Simulation summary

PBE+D3(BJ) predicts that monoclinic BiSbO₄ (bismuth antimonate) (space group P2₁/c) (-4.5% biaxial strain parallel to (001)) has a mean electron mass of 0.43 electron masses.
PBE predicts that rhombohedral AlInO₃ (space group R3c) (under 10 GPa) has a mean electron mass of 0.30 electron masses.
r2SCAN predicts that BaPbSn2O6 (space group Amm2) (+1% biaxial strain in the (001) plane) has a mean electron mass of 0.25 electron masses.
PBE gives orthorhombic CsLiTa₂O₆ (space group Pmm2) (remark: doubtful) a mean electron mass of 0.62 electron masses.
AM05 predicts that orthorhombic ZrGeO₄ (zirconium germanate) (space group Pmn2₁) (+3% biaxial strain parallel to (100)) has a mean electron mass of 0.35 electron masses.
LAK predicts that orthorhombic PbGeSSe (space group Pmc2₁) (-1% biaxial strain parallel to (010)) (remark: doubtful: it relaxed to a cell whose proportions differ from the given one's by over 8%) has a mean electron mass of 0.36 electron masses.
TPSS gives a sheet of As4Se4BrClI2 (+2.25% uniaxial strain along a shortest lattice vector, other dimensions held) (remark: doubtful: the k-points may have missed a band edge, or a crossing of bands) a mean electron mass of 0.38 electron masses.
r2SCAN predicts that tetragonal Pb₂TiSnO₆ (space group P4/mmm) has a mean electron mass of 0.29 electron masses.
PBE gives Y6ScGaN8 (space group C2/m) (-0.5% uniaxial strain along [001]) a mean electron mass of 0.22 electron masses.
PBEsol predicts that monoclinic Al₃Nb₃N₈ (space group Pm) (remark: doubtful) has a mean electron mass of 1.54 electron masses.
mBJ predicts that Hf3SnO8 (space group P2/m) (at 3 GPa) has a mean electron mass of 0.72 electron masses.
PW91 gives monoclinic PbGe₃Si₂N₈ (space group Pm) (-1.2% axial strain in the [010] direction) a mean electron mass of 0.34 electron masses.